Computed values

Crystal	Space group	Case	Method	Remark	Result
triclinic NO2	P-1, no. 2	pressure: 6 GPa	rVV10	-	calculated band gap 1.86 eV
monoclinic TiSnPt2S8	C2/m, no. 12	uniaxial [001] strain of +1.6%	SCAN	-	calculated band gap 0.64 eV
AuCuCl6	R-3	-	r2SCAN meta-GGA	-	volume 22.3 Å³ per atom
trigonal TiMo2S8	P-3m1, no. 164	-	r2SCAN+D3(BJ)	-	lattice constant a 7.052 Å; lattice constant c 6.004 Å; density 3.187 g/cm³; mean distance to the nearest neighbour 2.189 Å; shortest distance from Ti to its first shell of neighbours 2.397 Å; longest distance from Ti to its first shell of neighbours 2.397 Å
Ba2SrPbS4	P2/m	on the lattice of Ba2SrCaS4	DFT (PBEsol)	doubtful	mean electron effective mass 0.45 electron masses
In2Se	Fmm2	at 1.5 GPa	TM	doubtful: it relaxed to a cell whose proportions differ from the given one's by over 8%	density of states within about 0.2 eV of the Fermi level 0.287 states/eV per atom; mean Fermi velocity 9.627 10⁵ m/s
CaV3O8	P21/m	-	SevenNet-0 (machine-learned potential)	without LO-TO splitting	highest zone-center phonon frequency 926 cm⁻¹
Ir3Pt2Al5	P4/mmm	+2% biaxial strain in the (001) plane	DFT (PBEsol)	-	calculated band gap 0.00 eV
2H-YCuO2	P63/mmc	-3% biaxial strain in the (0001) plane	evGW0@r2SCAN	-	calculated smallest direct gap 4.397 eV; median energy of the optical transitions 8.921 eV
monoclinic Pb2H2Cl4	P21/c, no. 14	-	DD-r2SCANH	-	calculated smallest direct gap 2.607 eV
Mg4CdZnS6	P2/m	-	optB88-vdW	-	calculated band gap 1.39 eV
Ga2PSb	P3m1	-	DFT (PBEsol)	-	volume 24.2 Å³ per atom
monoclinic K4Ag3AuZr2S8	C2, no. 5	uniaxial [001] strain of +0.8%	r2SCAN meta-GGA	doubtful	hole mass (harmonic mean over directions) 0.785 m_e
NiVO4	Imma	-2.4% biaxial strain in the (001) plane	r2SCAN meta-GGA	-	net magnetic moment 0.17 μB per atom
monoclinic Au2HfS2Se	C2/m, no. 12	-	PET-OMAD-S (machine-learned potential)	without LO-TO splitting	highest zone-center phonon frequency 398 cm⁻¹
monoclinic NaBiPb2O6	C2/m, no. 12	-	DFT (PBEsol)	without LO-TO splitting	highest zone-center phonon frequency 577 cm⁻¹